DFT results

rhombohedral NaScTe2 (R-3m, No. 166) | PBEsol, with HSE06's band energies (remark: not converged) | hole momentum relaxation time 20 fs | hole mobility parallel to the c axis of a uniaxial crystal 26 cm2/V·s | hole mobility μ_h along the most favorable axis, calculated with full matrix elements 160 cm2/V·s | p-type weighted mobility μ_p(m_d*/m_0)^(3/2) 36 cm2/V·s | in-plane hole mobility (ab plane of a tetragonal, trigonal or hexagonal crystal) 160 cm2/V·s | ambipolar carrier mobility 70.6 cm2/V·s
monoclinic SrCoRuO5(11-2) surface (C2/c, No. 15) | r2SCAN (remark: perhaps lowered by a distortion) | E_surf 0.9 J m-2
hexagonal Hf4GaC3 (P6_3/mmc, No. 194) | r2SCAN, with independent particles | optical constant k of the film at 365 nm 2.07 | film refractive index at 365 nm 2.59
triclinic copper(II) phosphate (P-1, No. 2) | r2SCAN+U | ΔE_f -1.8 eV per atom [experiment: formation enthalpy -2231.4 kJ/mol (298 K)]
triclinic Sr2Cu(SeO3)3 (P-1, No. 2) | r2SCAN+U | magnetic moment per atom 0.0 μ_B/atom
monoclinic Mg3WO6 (P2_1/c, No. 14) | HSE06 | theoretical smallest valence-to-conduction band separation at the same k-point 4.67 eV
tetragonal ZrTi2Bi (P4_2/mmc, No. 131) | r2SCAN+rVV10 | ratio of the two largest principal plasma energies (smaller/larger) 0.61 | solar absorptivity of a planar surface 44 % | visible light transmittance of a film 200 nm thick 0.00 % | −Re(ε)/Im(ε) at a wavelength of 555 nm 0.06 | reflectance R at λ = 555 nm 52 % | polarization-dependent reflectance difference (555 nm) 9 points
CuZn2GaTe4 (I-42m) | r2SCAN+rVV10, an upper bound | polar well depth 0.0 meV atom⁻¹ | polarisation switching energy barrier E_b 0.0 meV atom⁻¹
tetragonal HoFe2Si2(105) surface (I4/mmm, No. 139) | r2SCAN | E_surf 1.9 J m-2
Ba2In2O5 (Ima2) | HSE06, on the structure from r2SCAN+rVV10, of the electrons alone, at long wavelengths | optical birefringence from the HSE06 hybrid functional 0.074 | HSE06 refractive index 1.967
orthorhombic barium hexafluorozirconate (Cmme, No. 67) | BSE on r2SCAN | F K-edge linear dichroism 0.87 Mb | E_CBM − E_peak for the first F K-edge XANES peak (BSE) 3.4 eV
Mn3Co4Sn (I4/mmm), (116) surface | r2SCAN | E_surf 2.0 J m-2
tetragonal NaCuGe (I4/mmm, No. 139), temperature: 300 | PET-OMAD, anharmonic (SCPH), static frequency at 300 K, on a structure that the potential relaxed and DFT didn't | lowest static optical phonon frequency at Γ (SCPH, ML potential, 300 K) 73 cm^-1
tetragonal Ba2OTe (P4/nmm, No. 129) | an optimally tuned hybrid (PBE-based, with a spin-orbit correction) | min. direct gap minus E_g (optimally tuned hybrid DFT) 0.00 eV
tetragonal Cu8In (I4/mmm, No. 139) | isotropic Eliashberg theory in r2SCAN | isotropic Eliashberg T_c 0.0 K
Fe5Co4 (I4/mmm), double counting: fixed, kelvin: 600, wavelength: 250 | r2SCAN+DMFT at 600 K with a fixed double counting, paramagnetic, from the conductivity under 0.5 eV | DMFT plasma frequency from the optical conductivity below 0.5 eV 5.49 eV
orthorhombic TaWB2 (Amm2, No. 38) | r2SCAN | theoretical bandgap energy 0.0 eV
monoclinic Pt2Cu5 (C2/m, No. 12) | r2SCAN | magnetic moment per atom 0.0 μ_B/atom
CuNbO3 (R-3) | r2SCAN | volumetric mass density 5.97 g/cm^3 | signed distance to the hull of all other phases (positive above) 106 meV atom⁻¹ | cohesive energy 5.84 eV per atom
orthorhombic SrV2O5 (Pmmn, No. 59) | r2SCAN+U with independent particles and r2SCAN+U's gap | spread of the absorption onset energy E_onset between polarisations 0.46 eV | ion-clamped dielectric constant within the independent-particle approximation (IPA) 4.54 | linear absorption coefficient at a wavelength of 589 nm 1.58 per μm | maximum theoretical power conversion efficiency (PCE) of a solar absorber layer 30 nm thick 4.5 %
rhombohedral Rh2Cu3 (R-3m, No. 166) | r2SCAN+rVV10 | volumetric mass density 10.60 g/cm^3 | signed distance to the hull of all other phases (positive above) 49 meV atom⁻¹ | cohesive energy 4.76 eV per atom | electronic DOS g(E_F) 0.81 per eV per atom
tetragonal MgZn3Se4 (I-42m, No. 121) | r2SCAN | max. principal κ_L (300 K, BTE, r2SCAN) 12.94 W/m-K
cubic PdAu7 (Fm-3m, No. 225) | r2SCAN | volumetric mass density 17.95 g/cm^3 | signed distance to the hull of all other phases (positive above) 3 meV atom⁻¹ | cohesive energy 3.55 eV per atom | electronic DOS g(E_F) 0.28 per eV per atom
triclinic Na6Hf2O7 (P-1, No. 2) | r2SCAN | κ_L along a at 300 K (BTE, r2SCAN) 4.96 W/m-K | lattice thermal conductivity along the b axis at 300 K (BTE, r2SCAN) 4.71 W/m-K | lattice thermal conductivity along [001] at 300 K obtained by solving the BTE with r2SCAN force constants 3.52 W/m-K | phonon MFP at 50% of cumulative κ_L at 300 K from the Boltzmann transport equation with r2SCAN 34.4 nm | r2SCAN-BTE orientationally averaged lattice thermal conductivity at 300 K in the isotopically pure limit 4.40 W/m-K | r2SCAN BTE 4ph share of heat-carrying phonon scattering at T = 300 K 5.1 %
cubic Rb2MnCl6 (Fm-3m, No. 225) | r2SCAN | maximum on-site magnetic moment 2.92 μB | magnetization 0.00 T | magnetic energy difference ΔE = E_other − E_FM (lowest-energy other order) -3 meV per magnetic atom
orthorhombic Sr3Zn3Al (Cmcm, No. 63) | r2SCAN | theoretical bandgap energy 0.0 eV
Pt4B (P4/nmm) | r2SCAN | magnetic moment per atom 0.0 μ_B/atom
rutile tin dioxide(100) surface (P4_2/mnm, No. 136) | r2SCAN+rVV10 | E_surf 1.7 J m-2
tetragonal TaRh4Ga3 (I4/mmm, No. 139) | r2SCAN | ΔE_f -0.7 eV per atom
orthorhombic Tl2Se2S (Cmc2_1, No. 36) | r2SCAN+rVV10 | volumetric mass density 7.03 g/cm^3 | signed distance to the hull of all other phases (positive above) 54 meV atom⁻¹ | cohesive energy 2.88 eV per atom
tetragonal Al2MoO6 (P4_2/mnm, No. 136) | Boltzmann equation in r2SCAN | r2SCAN BTE coherent share of κ_lat at 300 K 6.84 % | max-to-min anisotropy ratio of the phonon thermal conductivity at 300 K from r²SCAN BTE calculations 1.23 | smallest principal value of the lattice thermal conductivity tensor at 300 K from the Boltzmann transport equation with r²SCAN 9.79 W/m-K | mean fractional phonon linewidth ⟨Γ/ω⟩ at T = 300 K from r²SCAN 2.1 % | isotropic average of the lattice thermal conductivity tensor at 300 K (Boltzmann transport, r2SCAN meta-GGA) 11.29 W/m-K
rhombohedral LiCa4In3 (R32, No. 155) | r2SCAN | volume 28 A^3/atom